[transition-state theory on optB88-vdW//r2SCAN+rVV10 (no better than guessing on published processes)] bare Ru(0001) versus amorphous SiO2 with 4.1 OH per nm², initial uptake of tricarbonyl(1,3-cyclohexadiene)ruthenium after the inhibitor aniline (100 Pa; a layer with a one-molecule gap in each cell wherever it stays), precursor at 10 Pa (remark: r2SCAN+rVV10 missed its lab check on sticking probabilities; first steps on ideal surfaces, not a film's selectivity; one patch of a glass that a learned potential made; the limits are for a further step that takes 1 s or no time; the slab has a lower form; this approach missed its lab check on selectivity; uptake on Ru(0001) may be too high; uptake on SiO2 may be too low): lower limit of log10 r_uptake(Ru(0001)) − log10 r_uptake(SiO2) at 150 °C = 1.5, lower limit of log10 r_uptake(Ru(0001)) − log10 r_uptake(SiO2) at 250 °C = 2.3, lower limit of log10 r_uptake(Ru(0001)) − log10 r_uptake(SiO2) at 350 °C = 2.8, upper limit of the common logarithm of the uptake rate on Ru(0001) divided by that on SiO2, 150 °C = 10.0, upper limit of the common logarithm of the uptake rate on Ru(0001) divided by that on SiO2, 250 °C = 10.7, upper limit of the common logarithm of the uptake rate on Ru(0001) divided by that on SiO2, 350 °C = 9.7
[RPBE] Re grown pseudomorphically on the clean (100) surface of cubic TaN (remark: the same calculation in r2SCAN+rVV10 missed its lab check on wetting; includes a change of the substrate itself; a form with a torn or sheared substrate is lower; a soft, vacancy-free slab, unlike the real crystal; the slab's layers can slide, which moves energies by 0.2 eV): energy change per atom on transferring metal from its unstrained bulk to monolayer 3 = 0.27 eV
[B3LYP-D4/C-PCM] first intermediate in the aqueous cleavage of the Si-Si bond of SiH(SiH3)(OH)-SiH3 (a cluster model of silicon) by OH⁻, 3 further explicit waters, etchant at 1 mol/L, associative path; at this point: adduct: r(Si–Si_leaving) = 2.359 angstrom
[B3LYP-D4/C-PCM] the second intermediate in the aqueous cleavage of the Si-O bond of Si(OH)2F-OSiH3 (a cluster model of SiO2) by H2SO4, 3 further explicit waters, etchant at 1 mol/L, its parts already together, associative path; at this point: adduct: length of the Si–O bond to the leaving group = 1.917 angstrom
[PBE0-D3(BJ)/SMD//B3LYP-D4] the aqueous cleavage of the Si-H bond of Si(SiH3)F2-H (a cluster model of silicon) by water, 3 further explicit waters, in pure water, associative path (remark: this method missed its lab check; the change with temperature is unreliable): log10 of the Eyring rate constant per bond (s⁻¹) in pure water at 80 °C = 3.6, log10 of the Eyring rate constant per bond (s⁻¹) in pure water at 160 °C = 3.9
[RPBE on rescaled rev-vdW-DF2 geometries] Sb_Ni defect 4.0 Å beneath the Ni/Si-terminated (111) surface of NiSi, axes b < a < c (remark: the same calculation in rev-vdW-DF2 missed its lab check on pure metals; metastable, as a structure with a displaced host atom lies over 1 eV lower): Sb_Ni defect formation energy with chemical potentials from gas-phase SbH3 minus 3/2 H2 for Sb and the ferromagnetic elemental solid for Ni = 3.13 eV
[HSE06 (partly with r2SCAN force constants) + T-matrix and Boltzmann transport] 3C-SiC (F-43m, no. 216), Ga at the C position (GaC), charge -1, no free-carrier scattering, 1e20 defects/cm³ (remark: the same calculation in r2SCAN missed its lab check on dopants that give free carriers; the defect's scattering is probably a little low; may not be converged in the phonon mesh): lattice thermal conductivity κL at 300 K for a boundary mean free path of 20 nm = 28.6 W m-1 K-1, lattice thermal conductivity κL at 300 K for a boundary mean free path of 100 nm = 59.7 W m-1 K-1, lattice thermal conductivity κL at 300 K for a boundary mean free path of 1000 nm = 97.3 W m-1 K-1
[HSE] diamond cubic Si (Fd-3m, no. 227), complex of O in an interstitial position and Au on a lattice site (O_i–Au_Si), charge 0, spin 1/2, about Cs symmetry, nucleus: Au with 4 Si at 2.37 to 2.43 Å, part of the defect, 2.42 Å from the atom with the most spin (remark: transition-metal guests' couplings missed their lab check): isotropic part of the ¹⁹⁷Au hyperfine tensor = -53.9 MHz, b(¹⁹⁷Au) (A∥ = A_iso + 2b) = 19.8 MHz
[HSE06 on r2SCAN geometries] In-Zn-O in the amorphous phase (In:Zn at. ratio 1:3), interstitial H (charge 0; as H on metal; nearest metals Zn at 1.9 Å, Zn at 2.2 Å, Zn at 2.7 Å, Zn at 2.7 Å and Zn at 2.9 Å) (remark: not checked against measurements; a learned potential made the glass; this form is never the stable one in HSE06): square root of the second central moment of the full EPR spectrum due to In, Ga and H hyperfine interactions = 20.6 mT, overall ESR hyperfine broadening from In, Ga and H nuclei (standard deviation σ, single dominant nucleus excluded) = 5.1 mT, spin participation ratio (as a fraction of a cell of about 150 atoms) = 0.027
[HSE06 ΔSCF on r2SCAN+rVV10 geometries] hydroxylated MgO(111) surface with 13.1 bridging OH groups per nm², C atom (in C3H9Si; bonded to 3 H and Si; one of 3 alike) of the adsorbed product of the step O-H* + SiMe3(NMe2) → O-SiMe3* + HNMe2, coverage 1.09 per nm² (remark: its lab check passed, but had no case like this; the product may have lower forms): C 1s core-electron binding energy (CEBE) from the adsorbate-free substrate's vacuum level on a scale anchored to one measured line = 287.97 eV
[r2SCAN ΔSCF] In-Ga-O in the amorphous phase (In:Ga at. ratio 1:2), Ga atom (with a share of the trapped electrons; neighbours O at 1.90, 1.92 and 1.94 Å; nearest metal Ga at 2.42 Å; 1.83 Å from the defect) at an O vacancy (charge 0; the missing O was bonded to 4 Ga; nearest metals Ga at 1.8 Å, Ga at 2.1 Å, Ga at 2.3 Å, Ga at 2.3 Å and Ga at 3.2 Å) (remark: not checked against measurements; a learned potential made the glass): Ga 2p XPS binding energy shift vs. the mean over Ga atoms in the defect-free film = -0.08 eV
[ωB97M-V//ωB97X-D3(BJ)] the product complex of the gas-phase ligand exchange RhCl(CO)2 + AlI3 → RhI(CO)2 + AlClI2, singlet (remark: not checked against measurements): enthalpy minus the summed enthalpies of the isolated reactants, all at 298 K = -224.5 kJ/mol
[ωB97X-D3(BJ)] gaseous PhNMe2⁺, doublet, cation of: N,N-dimethylaniline: Hirshfeld group charge of each CH3 = 0.23 e, Hirshfeld charge of the nitrogen atom = 0.03 e, q_Hirshfeld of the C atom not bonded to H = 0.08 e, Hirshfeld q_min(CH) = 0.07 e, highest Hirshfeld charge on any CH group = 0.12 e, Hirshfeld spin population per CH3 group = 0.05
[ωB97M-V//ωB97X-D3(BJ)] gaseous NbO⁺, cation of: niobium monoxide: spin multiplicity of the ground state = 3
[r2SCAN molecular dynamics] NH2- and NH-containing a-Si3N4 in a rearranged atomic configuration, one impact of a neutral 50 eV Ar atom, incident along the normal, on a line that passes 1.12 Å from N 4.2 Å below the top and 0.41 Å from Si 5.2 Å below the top, slab at 0 K, depths below the host's highest atom, negative above it (remark: one trajectory, not a mean; a learned potential made the glass): projectile depth d(t = 0.8 fs) = -1.05 angstrom, projectile depth d(t = 5 fs) = -0.40 angstrom, projectile depth d(t = 9.2 fs) = 0.25 angstrom, projectile depth d(t = 13.4 fs) = 0.90 angstrom, projectile depth d(t = 17.6 fs) = 1.55 angstrom, projectile depth d(t = 21.9 fs) = 2.19 angstrom
[rev-vdW-DF2] bare Au(111), ordered monolayer of the carboxylic acid C13H26O2 (R-COOH → RCOO* + ½ H2, R = dodecyl), 3.92 molecules per nm², 2 per cell (remark: this kind of calculation missed its lab check; without the herringbone reconstruction): z_max(molecules) − z_max(uncoated surface), excluding H atoms = 12.9 angstrom
[HSE06 on r2SCAN+rVV10 geometries] Pca2₁ HfO2 with 6.25% Mg on cation sites, compensated by vacancies on 3.12% of O sites, stress-free, one quasi-random Hf30Mg2O62 cell (remark: not checked against measurements): calculated band gap (counting any defect levels) = 5.44 eV
[PBE0-D3(BJ)//ωB97X-D3(BJ)] dissociation of an isolated OsO2Cl2 molecule into OsOCl2 and O⁻ upon capture of a free electron (remark: not checked against measurements): thermochemical threshold Eth(0 K) = 3.29 eV
[rev-vdW-DF2] gaseous SnF2 in the saturated vapor over solid Sn2F4, molecules joined by long bonds, space group C2/c, 4 formula units per primitive cell (remark: this method missed its lab check on differences between like compounds; melting and decomposition are ignored; this functional's sublimation energies depend on the pseudopotentials): yi at T_sat(1 Torr) = 0.47
[HSE] O-site F dopant in amorphous InGaZnO (In/Ga/Zn = 2/3/1), mean over sites (remark: a learned potential made the glass; not checked against measurements): reaction energy for filling the oxygen vacancy with ½F2 (charge state 0 → +1, Fermi level at the CBM, negative if favorable) = -4.12 eV, reaction energy for filling the oxygen vacancy with ½F2 (charge state +2 → +1, Fermi level at the CBM, negative if favorable) = -4.48 eV
[harmonic transition-state theory on RPBE//rev-vdW-DF2] cyclo[CH2CH2CH2CH2CH2CH2]* ⟶ cyclo[CH2CH2CH2CH2CH2CH]* + H* on RuAl(100) with Al termination: 300 °C reverse rate constant per site at unit coverages, log10(k/s⁻¹) = 0.4, log10 of the probability of reaction per surface impingement from the gas at 300 °C = -18.0
[rev-vdW-DF2] elementary step SiHOCH3* → SiOCH3* + H* on the Si-terminated (210) surface of HfSi (cell with b < c < a) (remark: this method missed its lab check): activation barrier relative to the adsorbed reactant = 0.49 eV
[r²SCAN] Si2N2O (Cmc2_1, no. 36), H in an interstitial position (H_i), in its lowest form at each charge (remark: not checked against measurements): lowest principal value of the force dipole tensor at defect charge q = +1, Fermi level at the top of the valence band (positive when it dilates the crystal) = -4.9 eV, elastic dipole tensor, middle principal component, q = +1, EF at VBM, positive if the defect expands the lattice = -3.3 eV, highest principal component of the elastic dipole tensor, P_max (charge state +1, Fermi level at the valence band maximum, positive for expansion of the host) = -2.2 eV
[r2SCAN+rVV10] otherwise clean, siloxane-terminated (0001) surface of α-quartz SiO2 at an adsorbed HBr coverage of 3.5 nm⁻², reaction HBr(g) → HBr(surface, split or whole), 1.44 nm² cell (remark: not checked against measurements; a rebuilt layer, which a real surface needn't reach): mean reaction energy between zero coverage and this coverage = -0.70 eV, mean differential reaction energy over the coverage step from 2.8 per nm² to this coverage = -1.07 eV